Computed values

formula	case	theory	remark	result
Si(100)-(2×1):F with F–Si–Si–F dimers	C atom (in C5H13AlO; bonded to 3 H and C; one of 2 alike) of reacted AlMe2(OiPr) (turned into C5H13AlFO (with F from the slab, on Si)), surface coverage 0.85 nm⁻²	HSE06 ΔSCF on r2SCAN+rVV10 geometries	its lab check passed, but had no case like this; other products may be lower	C 1s binding energy (referenced to the vacuum level of the adsorbate-free surface, calibrated to one measured line) 290.82 eV
p(2×1)-O/Mo(110) (0.5 ML, threefold hollow)	C atom (bonded to 2 N, and to Mo of the surface) of intact adsorbed 1,3-dimethylimidazol-2-ylidene, surface coverage 0.89 nm⁻²	r2SCAN ΔSCF on r2SCAN+rVV10 geometries	its lab check passed, but had no case like this	C 1s binding energy (referenced to the Fermi level, calibrated to one measured line) 285.60 eV
Ir(111)-(2×2)-O (θ = 1/4, fcc sites)	C atom (bonded to 3 H and C; 3.7 Å above the adsorbate-free surface's top heavy atom) of intact adsorbed Ru(EtCp)2, surface coverage 0.98 nm⁻²	PBEsol ΔSCF on r2SCAN+rVV10 geometries	its lab check passed, but had no case like this; partly dissociated, with a bond stretched by over 18%; the hole is probably overscreened in this small cell	C 1s binding energy (referenced to the Fermi level, calibrated to one measured line) 285.33 eV
SiO2 (amorphous, dried, strained and exposed Si, free OH: 1.4/nm²)	C atom (in C9H17N2Zr; bonded to 3 H and N; one of 4 alike) of reacted ZrCp(NMe2)3 (split into C9H17N2Zr (on O) and C2H6N (on Si)), surface coverage 0.69 nm⁻²	PBEsol ΔSCF on r2SCAN+rVV10 geometries	its lab check passed, but had no case like this; one small patch, and a learned potential made the glass; the surface is metastable, as it has a lower form; other products may be lower	C 1s binding energy (referenced to the vacuum level of the adsorbate-free surface, calibrated to one measured line) 290.76 eV
adsorbate-free Ru (0001) facet	C atom (in C3H7Cl2Si; bonded to 2 H, C and Si) of reacted Si(nPr)Cl3 (split into C3H7Cl2Si (on Ru) and Cl (on Ru)), surface coverage 0.99 nm⁻²	PBEsol ΔSCF on r2SCAN+rVV10 geometries	its lab check passed, but had no case like this; other products may be lower	C 1s binding energy (referenced to the Fermi level, calibrated to one measured line) 284.03 eV
β-Si3N4(0001) slab terminated by 6.0 NH2 and 6.0 NH per square nanometer of surface	C atom (in C9H17HfN2; bonded to 3 H and N; one of 4 alike) of the adsorbed product of the step N-H* + HfCp(NMe2)3 → N-Hf(C5H5)(NMe2)2* + HNMe2, surface coverage 0.67 nm⁻²	HSE06 ΔSCF on r2SCAN+rVV10 geometries	its lab check passed, but had no case like this; the product may have lower forms	C 1s binding energy (referenced to the vacuum level of the adsorbate-free surface, calibrated to one measured line) 289.79 eV
hydroxylated alpha-phase Al2O3 (0001) with 15.3 × 10¹⁴ bridging OH groups per cm²	C atom (bonded to 2 H, C and Ga; one of 3 alike) of intact adsorbed GaEt3, surface coverage 0.73 nm⁻²	HSE06 ΔSCF on r2SCAN+rVV10 geometries	its lab check passed, but had no case like this	C 1s binding energy (referenced to the vacuum level of the adsorbate-free surface, calibrated to one measured line) 287.92 eV
adsorbate-free Rh (111) facet	C atom (bonded to H and C, and to 2 Rh of the surface; one of 2 alike) of intact adsorbed C2H2, surface coverage 1.01 nm⁻²	r2SCAN ΔSCF on r2SCAN+rVV10 geometries	-	C 1s binding energy (referenced to the Fermi level, calibrated to one measured line) 283.46 eV
fluorinated monoclinic HfO2(-111), with 18.3 F per nm²	C atom (in C2H6, which has no bond to the surface; bonded to 3 H and C; one of 2 alike) of reacted AlMe3 (split into CH3Al (on F) and C2H6 (with no bond to the surface)), coverage 0.76 per nm²	PBEsol ΔSCF on r2SCAN+rVV10 geometries	its lab check passed, but had no case like this; the surface is metastable, as it has a lower form; other products may be lower	C 1s binding energy (referenced to the vacuum level of the adsorbate-free surface, calibrated to one measured line) 290.69 eV
pristine am-InGaZnO4 surface	C atom (bonded to 2 H, N and C) of intact adsorbed (3-dimethylaminopropyl)dimethylindium, surface coverage 0.86 nm⁻²	PBEsol ΔSCF on r2SCAN+rVV10 geometries	its lab check passed, but had no case like this; one small patch, and a learned potential made the glass; partly dissociated, with a bond stretched by over 18%; at best metastable, as a reacted form is lower	C 1s binding energy (referenced to the vacuum level of the adsorbate-free surface, calibrated to one measured line) 292.24 eV
bare (110) face of RuAl	C atom (bonded to 2 H, C and S) of intact adsorbed BuSH, surface coverage 1.00 nm⁻²	PBEsol ΔSCF on r2SCAN+rVV10 geometries	its lab check passed, but had no case like this; at best metastable, as a reacted form is lower	C 1s binding energy (referenced to the Fermi level, calibrated to one measured line) 285.00 eV
adsorbate-free Cu (111) facet	C atom (bonded to 3 H and Si; one of 3 alike) of intact adsorbed SiMe3(NMe2), surface coverage 1.14 nm⁻²	RPBE ΔSCF on r2SCAN+rVV10 geometries	its lab check passed, but had no case like this; the hole is probably overscreened in this small cell	C 1s binding energy (referenced to the Fermi level, calibrated to one measured line) 284.19 eV